First-principles data

the reaction CH3CH(CH3)CH3* → CH3CH(CH2)CH3* + H* on Al/Ir-terminated IrAl(110) / harmonic transition-state theory on optB88-vdW//rev-vdW-DF2 (remark: the same calculation in rev-vdW-DF2 missed its lab check on barriers) / log10 of the forward rate constant in s⁻¹ at 200 °C 4.0 / log10 of the forward rate constant in s⁻¹ at 300 °C 5.5 / log10 of the forward rate constant in s⁻¹ at 400 °C 6.5 / log10 of the reverse rate constant in s⁻¹ at 300 °C, per site at unit coverages 6.3 / log10 of the reaction probability per gas-surface collision at 300 °C -5.3
cleavage of the TiF–Cl bond in gas-phase TiFCl / CCSD(T)//ωB97X-D3(BJ) (remark: not checked against measurements) / energy required to break the bond at T = 0 K 5.08 eV
clean Cu(111), surface Cu atom (bonded to 9 Cu, and to O of the adsorbate; 0.1 Å above the adsorbate-free surface's top heavy atom; one of 7 alike) beside the adsorbed product of the step RuO4 → RuO3* + O*, at a coverage of 1.14/nm² / r2SCAN on r2SCAN+rVV10 geometries (remark: the product may have lower forms) / Q_Bader of Cu (ground state) 0.21 e / QTAIM charge of Cu in the presence of the core hole, including the hole's charge 0.71 e / range (max − min) of Cu 2p3/2 shifts over like atoms in the initial-state approximation 0.38 eV
polar orthorhombic (Pca21) ZrO2 with N on 3.12% of the anion sites and H on 3.12% of the anion sites, fully relaxed Zr32O60N2H2 supercell, single-domain, x_1 along the long axis and x_3 along P, with P referenced to fluorite / LDA (remark: not checked against measurements) / elastic modulus C44 81 GPa / elastic modulus C55 90 GPa / elastic modulus C66 122 GPa
monoclinic ZrO2, substitutional Ge on the Zr site (GeZr), most stable geometry for each charge state / r2SCAN (remark: not checked against measurements) / lowest principal elastic dipole moment at charge 0 (positive sign: defect expands the lattice) -15.3 eV / intermediate eigenvalue of the elastic dipole tensor in charge state 0 (positive for lattice expansion) -4.3 eV / elastic dipole tensor, max. principal value (q = 0, > 0 for expansion) 1.9 eV
amorphous In-Ga-Zn oxide (In:Ga:Zn = 5:1:6), Zn atom (bonded to 4 O; 2.50 Å from the defect) at interstitial H (charge -1; as a hydroxyl; nearest metals In at 2.2 Å, Zn at 2.4 Å, Zn at 2.5 Å, In at 2.5 Å and In at 2.9 Å) / r2SCAN (remark: such values missed their lab check; a learned potential made the glass; metals trap two of the electrons, and in HSE06 such forms are almost never as stable as charge +1; includes a lasting rearrangement of the glass) / C_Q(⁶⁷Zn) 18.4 MHz / asymmetry parameter η of the electric field gradient tensor 0.56
aqueous cleavage of the Si-F bond of SiF3-F by HO2⁻ (keeping its O-O bond), with 3 extra explicit water molecules and 1 M etchant, via an associative route / ωB97M-V/SMD//B3LYP-D4 (remark: this method missed its lab check) / Δ‡G at 25 °C (greatest increase from the reactants or any preceding local minimum, counting those off the path) 65.5 kJ mol⁻¹ / base-10 logarithm of the per-bond Eyring rate in s⁻¹ at 25 °C and an etchant concentration of 1 mol L⁻¹ 1.3
process e⁻ + SiCl(NH2) → SiCl + NH2⁻ (dissociative attachment, gas phase) / PBE0-D3(BJ)//ωB97X-D3(BJ) (remark: not checked against measurements) / thermodynamic threshold energy at 0 K 3.84 eV
clean Ru(0001), reaction [C6H13S]* + Hf(NMe2)4 → NMe2* + [C6H13S]Hf(NMe2)3 (Hf(NMe2)4 = tetrakis(dimethylamido)hafnium) at a full inhibitor layer of hexanethiol (bound by HexSH → C6H13S* + ½ H2; 5.7 per nm²), 1.57 nm² periodic slab, gas held at 10 Pa / transition-state theory on rev-vdW-DF2//r2SCAN+rVV10 (remark: not checked against measurements; from a constrained structure, not a true saddle; the final products' energy is unknown; with estimated vibrations) / log10 of the net rate per site in s⁻¹ at 150 °C, for this reaction in the absence of competing ones -94.8 / log10 of the net rate per site in s⁻¹ at 250 °C, for this reaction in the absence of competing ones -78.0 / log10 of the net rate per site in s⁻¹ at 350 °C, for this reaction in the absence of competing ones -66.5
Si36N22C28H54 model of a-SiCN:H at 39 at% H, reaction Si-H + HBr → Si-Br + H2 of one molecule with one Si-H bond, lowest among the bonds of this kind examined / r2SCAN on r2SCAN+rVV10 geometries (remark: the same calculation in r2SCAN+rVV10 missed its lab check on reaction energies; the glass is a bond-switching model) / reaction energy ΔE (from the isolated molecule and bare glass, byproduct released as gas, negative if favorable) -0.96 eV
gaseous Hf(OMe)4(OH2), name: aquatetramethoxohafnium / ωB97M-V//ωB97X-D3(BJ) / O 2p component of the MO emptied upon vertical ionization 79 % / H 1s component of the MO emptied upon vertical ionization 14 % / C 2p component of the MO emptied upon vertical ionization 6 % / RMS radius of the orbital vacated by vertical ionization 2.5 Å
low-density amorphous InGaZnO4 (5.24 g/cm³), In atom (bonded to 5 O; 2.71 Å from the defect) at interstitial H (charge -1; as a hydroxyl; nearest metals Zn at 2.5 Å, In at 2.7 Å, In at 2.7 Å, Zn at 3.1 Å and In at 3.3 Å) / r2SCAN (remark: such values missed their lab check, which had only other elements; a learned potential made the glass; it may ionize in a larger cell; metals trap two of the electrons, and in HSE06 such forms are almost never as stable as charge +1; includes a lasting rearrangement of the glass; the sign means little, as η is near 1) / ¹¹⁵In nuclear quadrupole coupling constant (C_Q) -243 MHz / asymmetry parameter η of the electric field gradient tensor 0.95
NiAl (Pm-3m), free-standing 0.43 nm thick (100) film, 3 atomic layers, both faces Al-terminated, 300 K, current along [010] / RPBE on rescaled r2SCAN geometries (remark: not checked against measurements) / ballistic conductance per width G/W at -0.2 eV relative to the Fermi level 7.06 G₀/nm / ballistic conductance per width G/W at -0.1 eV relative to the Fermi level 7.73 G₀/nm / ballistic conductance per width G/W at +0.1 eV relative to the Fermi level 8.26 G₀/nm / ballistic conductance per width G/W at +0.2 eV relative to the Fermi level 8.70 G₀/nm
F on O's site in amorphous In-Ga-Zn oxide (In:Ga:Zn = 2:1:2), at an O site originally bonded to Ga at 1.94 Å, Zn at 1.98 Å, Zn at 1.99 Å, In at 2.22 Å, Fermi level at the conduction band minimum, against ½F2 and ½O2 / HSE06 (remark: a learned potential made the glass; not checked against measurements; one site in one model) / formation energy in charge state +1 -0.69 eV
indium substituting for boron next to an adsorbed hydrogen atom in suspended monolayer h-BN / rev-vdW-DF2 (remark: depends on the cell's size; a lower bound, as the guest's own compounds aren't counted; not checked against measurements) / formation energy when neutral (B-rich, with In from solid In and H from H2 gas) 5.39 eV / formation energy when neutral (N-rich, with In from solid In and H from H2 gas) 2.84 eV
a-In–Ga–Zn–O with cation ratio In:Ga:Zn = 1:3:2, O atom (neighbours Ga at 1.82 Å (which has 4 O), Ga at 1.87 Å (4 O), In at 2.15 Å (5 O)), non-defective cell, melt-quench realization 7 / r2SCAN ΔSCF (remark: not checked against measurements; a learned potential made the glass) / O 1s BE shift vs. mean O BE of the defect-free film 0.13 eV
amorphous Al2O3 with 7.2 OH per nm², reaction [C4H9O3P]H* + MoF6 → [C4H9O3P]MoF5* + HF at a full inhibitor layer of butylphosphonic acid (bound by BuPO3H2 + OH* → PC4H10O3* + H2O; 5.4 per nm²), 1.11 nm² cell / rev-vdW-DF2//r2SCAN+rVV10 (remark: not checked against measurements; one patch of a glass that a learned potential made; the reference layer relaxed to a lower form; the slab has a lower form) / ΔE‡ relative to the separated reactants 1.30 eV / activation barrier from the adsorbed state 1.60 eV / reaction energy from the separated reactants to the adsorbed products 0.69 eV / reaction energy from the separated reactants to the separated products 0.62 eV
defective CaTiO3 in the perovskite structure with 1 Ca vacancy and 2 Ti-site Nb per 8 f.u., lowest-energy configuration found, zero stress, space group P1, pseudocubic axes a ≤ b ≤ c, single-domain response at 0 K and constant strain / r2SCAN+rVV10 with PBEsol's Born charges and ε∞ (remark: this method missed its lab check; the cell is polar, so this may be a frozen ferroelectric's response; r2SCAN+rVV10 overestimates undoped CaTiO3's permittivity) / minimum principal static relative permittivity 76.5 / intermediate principal value of the static permittivity tensor 111 / static dielectric constant ε_s (largest principal component) 133
formation of Al(N(CH3)2)3Br* and TaBr4* from Al(N(CH3)2)3* and TaBr5* on the Al termination of Al3Ta(110) / r2SCAN+rVV10//rev-vdW-DF2 (remark: the same calculation in rev-vdW-DF2 missed its lab check) / transition-state energy relative to the separately adsorbed reactants 1.23 eV
β-Si3N4 (P63/m), vacancy of N next to interstitial H, charge -1, spin 1/2, on the N site with 3 Si at a mean 1.74 Å, about C1 symmetry, nucleus: H with 2 Si at 1.58 to 1.71 Å, part of the defect, 1.58 Å from the atom with the most spin / r2SCAN on HSE06 geometries (remark: this charge is never the stable one) / ¹H Fermi contact coupling 19.1 MHz / ¹H anisotropic hyperfine constant b (A∥ = a + 2b) -7.20 MHz / Voronoi atomic spin population ρ 0.079 electrons
a-In–Ga–Zn–O with cation ratio In:Ga:Zn = 10:1:1, In atom (bonded to 5 O; to 6 O without the defect; 2.29 Å from the defect) at an O vacancy (charge +2; the missing O was bonded to 4 In; nearest metals In at 2.3 Å, In at 2.4 Å, In at 2.4 Å, In at 2.8 Å and In at 3.4 Å) / LAK on r2SCAN geometries (remark: such values missed their lab check, which had only other elements; a learned potential made the glass) / ¹¹⁵In nuclear quadrupole coupling constant (C_Q) 288 MHz
bare Rh(111), N atom (in C8H24N4Ta; bonded to 2 C and Ta, and to Rh of the surface; one of 2 alike) of reacted Ta(NMe2)5 (split into C8H24N4Ta (on Rh) and C2H6N (on Rh)), coverage 1.01 per nm² / RPBE ΔSCF on r2SCAN+rVV10 geometries (remark: its lab check passed, but had no case like this; other products may be lower) / N 1s XPS peak position on a Fermi-referenced binding-energy scale calibrated with one measured line 398.40 eV
monoclinic HfO2 (P21/c), Fe on Hf's site, charge 0, spin 2, about C1 symmetry, nucleus: Hf with 7 O at 2.04 to 2.23 Å, 3.13 Å from the atom with the most spin / DD-PBE0 on HSE06 geometries (remark: the ground state is unsure) / Voronoi atomic spin population ρ 0.002 electrons
SnF4(001) surface, reaction Sn* + F* + SiCl4(g) → SnCl* + SiFCl3(g) at a top Sn atom (originally bonded to 6 F), in-plane supercell area: 1.65 nm2 / RPBE//r2SCAN+rVV10 (remark: not checked against measurements) / reaction energy of the ligand uptake step -0.66 eV